With HSE06, we obtain for an O vacancy with added H near the interface of amorphous Al2O3 on amorphous InGaZnO4 (0.7 Å into the amorphous InGaZnO4 from interface 2) (remark: one site in one model; a lower structure may be missing; the passivant doesn't stay bonded at the defect; an unsure charge correction; not checked against measurements) a hydrogen binding energy (positive when bound, relative to the free atom) for EF at the top of the valence band of amorphous InGaZnO4 of 5.60 eV, an Eb(H) at EF = midgap of a-InGaZnO4 (vs. free H atom, Eb > 0 means bound) of 4.29 eV and a H binding energy with EF at the conduction band edge of a-InGaZnO4 (free-atom reference, positive = bound) of 2.98 eV.
Calculations on a Si dangling bond (backed by three Si, a centre of the Pb family) with added H near the interface of SiO2 on Si(001) (model 3) (0.9 Å into the Si from interface 1) with r²SCAN (remark: one site in one model; a lower structure may be missing; the same calculation in HSE06 missed its lab check) yield a binding energy of H relative to a free H atom (positive if bound), charge state 0 before and after binding of 3.44 eV, a H binding energy with respect to the isolated atom, Fermi energy at the valence-band edge of Si (positive if binding is favourable) of 3.44 eV, an E_bind (isolated H atom reference, EF = EV + Eg/2 of Si, > 0 if bound) of 3.44 eV and a binding energy referenced to a single H atom in vacuum (n-type limit with EF at the Si CBM, positive for exothermic binding) of 3.28 eV.
With HISS, we obtain for V_O–H complex near the a-HfO2/a-InGaZn4O7 interface (0.6 Å deep in a-InGaZn4O7, measured from interface 1) (remark: one site in one model; not checked against measurements) a binding energy of H relative to a free H atom (positive if bound), charge state +1 before and after binding of 3.49 eV.
Calculations on V_O–H complex near the a-Al2O3/a-InGaZn4O7 interface (0.1 Å deep in a-Al2O3, measured from interface 1) with r²SCAN (remark: one site in one model; a nearby site is lower; a lower state of another sort isn't counted; a lower structure may be missing; the passivant doesn't stay bonded at the defect; includes a wider rearrangement of the stack; its depth differs with its charge; not checked against measurements) yield a binding energy of H relative to a free H atom (positive if bound), charge state +2 before and after binding of 0.80 eV.
With HISS, we obtain for an O vacancy with added H near the interface of amorphous SiO2 on amorphous InGaZnO4 (2.2 Å into the amorphous InGaZnO4 from interface 1) (remark: one site in one model; a lower structure may be missing; the passivant doesn't stay bonded at the defect; includes a wider rearrangement of the stack; its depth differs with its charge; not checked against measurements) a binding energy of H relative to a free H atom (positive if bound), charge state +2 before and after binding of 1.74 eV, a hydrogen binding energy (positive when bound, relative to the free atom) for EF at the top of the valence band of amorphous InGaZnO4 of 6.24 eV and an Eb(H) at EF = midgap of a-InGaZnO4 (vs. free H atom, Eb > 0 means bound) of 4.47 eV.
Calculations on an O vacancy with added H near the interface of Si4O5N2 on Si(001) (0.3 Å into the amorphous Si4O5N2 from interface 1) with r²SCAN (remark: one site in one model; not checked against measurements) yield a binding energy of H relative to a free H atom (positive if bound), charge state 0 before and after binding of 1.91 eV, a H binding energy with respect to the isolated atom, Fermi energy at the valence-band edge of Si (positive if binding is favourable) of 2.41 eV and an E_bind (isolated H atom reference, EF = EV + Eg/2 of Si, > 0 if bound) of 2.03 eV.
Calculations on tin on the indium site with added hydrogen near the interface of a-HfO2 on a-In2O3 (0.3 Å deep in a-In2O3, measured from interface 1) with r²SCAN (remark: one site in one model; not checked against measurements) yield a binding energy of H relative to a free H atom (positive if bound), charge state +1 before and after binding of 1.77 eV.
With HSE06, we obtain for V_O–H complex near the a-Al2O3/a-InGa3Zn2O8 interface (1.2 Å deep in a-Al2O3, measured from interface 1) (remark: one site in one model; a nearby site is lower; a lower state of another sort isn't counted; includes a wider rearrangement of the stack; a lower structure may be missing; not checked against measurements) a H binding energy with EF at the conduction band edge of a-InGa3Zn2O8 (free-atom reference, positive = bound) of 2.73 eV.
Calculations on an O vacancy with added H near the interface of amorphous Al2O3 on bixbyite In2O3(001) (4.7 Å into the bixbyite In2O3 from interface 1) with HISS (remark: one site in one model; the passivant doesn't stay bonded at the defect; its depth differs with its charge; not checked against measurements) yield an energy released on capturing an isolated hydrogen atom from vacuum (EF − EV = 0 in bixbyite In2O3) of 5.17 eV and an E_bind(H) (isolated-atom reference, exothermic positive, EF at midgap of bixbyite In2O3) of 3.39 eV.
Calculations on O on As's site with added H near the interface of Al2O3 on As-terminated In0.5Ga0.5As(001) (4.4 Å into the In0.5Ga0.5As from its upper (001) interface with Al2O3, arsenic-terminated (interface 1)) with HSE06 (remark: one site in one model; not checked against measurements) yield a binding energy of H relative to a free H atom (positive if bound), charge state +1 before and after binding of 2.44 eV and a binding energy of H relative to a free H atom (positive if bound), charge state 0 before and after binding of 2.89 eV.
Calculations on a Si dangling bond (backed by three Si) with added H near the interface of HfO2/SiO2 on Si(001) (model 2) (0.8 Å into the Si from interface 1, the upper (001) face of Si against SiO2) with HSE06 (remark: one site in one model; a lower structure may be missing; this method missed its lab check) yield a binding energy of H relative to a free H atom (positive if bound), charge state 0 before and after binding of 3.45 eV, a H binding energy with respect to the isolated atom, Fermi energy at the valence-band edge of Si (positive if binding is favourable) of 3.40 eV, an E_bind (isolated H atom reference, EF = EV + Eg/2 of Si, > 0 if bound) of 3.45 eV and a binding energy referenced to a single H atom in vacuum (n-type limit with EF at the Si CBM, positive for exothermic binding) of 3.13 eV.
With r²SCAN, we obtain for V_O–H complex near the a-HfO2/a-InGaZnO4 interface (1.0 Å deep in a-InGaZnO4, measured from interface 1) (remark: one site in one model; includes a wider rearrangement of the stack; a lower structure may be missing; the passivant doesn't stay bonded at the defect; not checked against measurements) a binding energy of H relative to a free H atom (positive if bound), charge state +2 before and after binding of 1.54 eV, a hydrogen binding energy (positive when bound, relative to the free atom) for EF at the top of the valence band of amorphous InGaZnO4 of 4.88 eV, an Eb(H) at EF = midgap of a-InGaZnO4 (vs. free H atom, Eb > 0 means bound) of 4.13 eV and a H binding energy with EF at the conduction band edge of a-InGaZnO4 (free-atom reference, positive = bound) of 3.37 eV.
With r²SCAN, we obtain for tin on the indium site with added hydrogen near the interface of a-HfO2 on a-In3GaZn2O8 (3.1 Å deep in a-In3GaZn2O8, measured from interface 1) (remark: one site in one model; not checked against measurements) a hydrogen binding energy (positive when bound, relative to the free atom) for EF at the top of the valence band of amorphous In3GaZn2O8 of 3.94 eV, an Eb(H) at EF = midgap of a-In3GaZn2O8 (vs. free H atom, Eb > 0 means bound) of 3.35 eV and a H binding energy with EF at the conduction band edge of a-In3GaZn2O8 (free-atom reference, positive = bound) of 2.76 eV.
Calculations on substitutional N on the Si site with added H near the Al2O3/Si(001) interface (3.5 Å deep in Si, interface 1, top Al2O3/Si(001) interface) with HISS (remark: one site in one model; the passivant doesn't stay bonded at the defect; not checked against measurements) yield a binding energy of H relative to a free H atom (positive if bound), charge state 0 before and after binding of 3.10 eV, an E_bind (isolated H atom reference, EF = EV + Eg/2 of Si, > 0 if bound) of 3.10 eV and a binding energy referenced to a single H atom in vacuum (n-type limit with EF at the Si CBM, positive for exothermic binding) of 2.89 eV.
With HISS, we obtain for an N dangling bond (backed by three Ga) with added H near the interface of SiO2 on the polar faces of GaN (1.1 Å deep in GaN, interface 2, N-face (000-1) GaN/SiO2) (remark: one site in one model; a lower structure may be missing; not checked against measurements) a binding energy of H relative to a free H atom (positive if bound), charge state 0 before and after binding of 4.73 eV, a binding energy with respect to free atomic hydrogen (positive if favorable) for a Fermi level at the GaN valence band edge of 4.73 eV, a H binding energy relative to the gas-phase atom (positive when bound, EF midway between the VBM and CBM of GaN) of 4.73 eV and an Eb vs. free H atom (EF = Ec of GaN, > 0 if bound) of 2.92 eV.
With HISS, we obtain for an O vacancy with added H near the interface of orthorhombic Hf0.5Zr0.5O2(100) on amorphous SiO2 (in orthorhombic Hf0.5Zr0.5O2, 0.7 Å from interface 1) (remark: one site in one model; not checked against measurements) a binding energy of H relative to a free H atom (positive if bound), charge state +1 before and after binding of 3.71 eV, a binding energy of H relative to a free H atom (positive if bound), charge state 0 before and after binding of 3.40 eV and a binding energy (positive if bound) relative to a free H atom (Fermi level at the CBM of orthorhombic Hf0.5Zr0.5O2) of 3.40 eV.